At the DFT-PBEsol level, Ta4NbVC2N4 in P3m1 (remark: doubtful: it includes the strain energy of another functional's geometry) shows an excess enthalpy over a mechanical mixture of P3m1 Ta2NbCN2 and P3m1 Ta2VCN2 of 4.820 meV per atom.